{"compound": "monoclinic zirconium dioxide", "system": "Ti_Zr–Sc_Zr center, in the q = -1 charge state", "method": "r2SCAN meta-GGA", "Bader charge of O (one atom 3.1 Å from the defect's centre) [e]": -1.33, "Bader charge of Zr (one atom 3.1 Å from the defect's centre) [e]": 2.66, "Bader charge of O (one atom 3.2 Å from the defect's centre) [e]": -1.33, "Bader charge of O (one atom 3.6 Å from the defect's centre) [e]": -1.33, "Bader charge of O (one atom 3.8 Å from the defect's centre) [e]": -1.35, "Bader charge of O (one atom 4.0 Å from the defect's centre) [e]": -1.36}
{"compound": "Ti2CN", "space_group": "I41/amd", "system": "vacancy-mediated migration of Au, atomically ordered alloy, impurity substituting for titanium and paired with a vacant titanium site", "method": "RPBE on r2SCAN geometries", "remark": "not checked against measurements; activation energies built on it missed their lab check", "migration barrier (along [010]) [eV]": 2.93, "upper bound on the migration barrier (in all three dimensions) [eV]": 3.22, "top of the highest hop in which the guest moves (above the lowest guest-vacancy pair) [eV]": 1.62}
{"compound": "aqueous cleavage of the Si-H bond of SiH2(CH3)-H (a cluster model of hydrogen-rich SiC or SiCO) by water", "system": "3 additional explicit water molecules, pure water, direct pathway without an adduct", "method": "r2SCAN-D4/SMD//B3LYP-D4", "remark": "this method missed its lab check", "Gibbs energy of the reactant complex relative to the separated reactants (25 °C) [kJ/mol]": 17.3, "Gibbs energy of the transition state relative to the separated reactants (Si-O forms, Si-H breaks and 4 H transfers, 25 °C) [kJ/mol]": 118.4, "Gibbs energy of the product complex relative to the separated reactants (25 °C) [kJ/mol]": -53.2}
{"compound": "Mo(110) with no preadsorbed species", "system": "band of the antisymmetric deformation of CH3 bonded to Al (2 modes per cell) at the reacting site after the step AlHMe2 → AlMe2* + H*, 1.1 nm² supercell", "method": "r2SCAN+rVV10", "remark": "such values missed their lab check in r2SCAN+rVV10; the product may have lower forms", "harmonic wavenumber of the band's lowest mode [cm-1]": 1426, "harmonic wavenumber of the band's highest mode [cm-1]": 1433}
{"compound": "non-crystalline In–Ga–Zn oxide with [In]:[Ga]:[Zn] = 1:1:2", "system": "O atom (bonded to 1 Ga and 2 Zn; 3.87 Å from the defect) at an O vacancy (charge 0; the missing O was bonded to 1 Ga and 2 Zn; nearest metals Zn at 1.6 Å, Ga at 1.6 Å, Zn at 2.1 Å, Zn at 3.3 Å and Ga at 3.3 Å)", "method": "r2SCAN meta-GGA", "remark": "not checked against measurements; a learned potential made the glass; includes a lasting rearrangement of the glass; with the core hole its sign may differ", "initial-state O 1s binding-energy shift (relative to its element's mean in the defect-free film) [eV]": -0.14, "initial-state O 1s binding-energy shift (relative to the same atom without the defect) [eV]": 0.20}
{"compound": "dissociative electron ionisation of isolated Cr(CO)5(PF3) (products: Cr(CO)4(PF3), CO⁺, 2 e⁻)", "method": "ωB97M-V//ωB97X-D3(BJ)", "remark": "not checked against measurements", "thermochemical threshold energy at 0 K [eV]": 15.92}
{"compound": "unsupported (-111) nanosheet comprising 6 cationic layers of m-Hf0.5Zr0.5O2 (P21/c)", "system": "Hf and Zr on alternating cation planes, unpassivated surfaces, 1 Be_Hf and 1 V_O per 44 Å² supercell, dopants in the first (outermost) cation layer", "method": "one-shot HSE06 on r2SCAN+rVV10 orbitals and geometries", "remark": "not checked against measurements", "solution energy (taking up wurtzite BeO and giving off monoclinic HfO2) [eV per Be]": 1.000}
{"compound": "gaseous Mo(HCOO)I3", "method": "PW6B95-D3(BJ)//ωB97X-D3(BJ)", "remark": "the singlet is spin-contaminated, so the true gap may be twice this", "energy of the singlet relative to the triplet [kJ/mol]": 31.8}